one Sc atom on free-standing monolayer 1T-TiS2 with one S vacancy in the upper face, where it lands from below | r²SCAN+rVV10 | QTAIM charge of Sc: 1.72 e | shortest Sc-S distance: 2.31 angstrom | shortest Sc-Ti distance: 3.38 angstrom
cubic RuTi (space group Pm-3m, No. 221), Sc(Ti) center | r2SCAN meta-GGA | q_Bader(Sc): 1.50 e | magnetic moment on the Sc atom: 0 μ_B | Ω_rel: 3.6 Å3 | minimum Sc-Ru distance: 2.70 angstrom | minimum Sc-Ti distance: 3.08 angstrom
lone scandium adatom on suspended monolayer 1H-WSe2 with one W vacancy and its entire first Se coordination shell of six atoms also vacant, where the adatom comes to rest | r²SCAN+rVV10 | QTAIM charge of Sc: 1.63 e | Hirshfeld magnetic moment of Sc: 0.08 μ_B | total spin magnetic moment: 1 μ_B | shortest Sc-Se distance: 2.59 angstrom | shortest Sc-W distance: 2.97 angstrom
tetragonal IrO2 (space group P42/mnm, No. 136), vacancy-mediated migration of Sc, substituting for Ir, as a complex with a vacant Ir site | r2SCAN meta-GGA | scandium Bader net charge in the minimum-energy state: 2.13 e | magnetic moment of the scandium atom in the minimum-energy configuration: 0 μ_B | relaxation volume in the lowest-energy state: -0.1 Å3 | minimum Sc-O distance in the ground state: 2.03 angstrom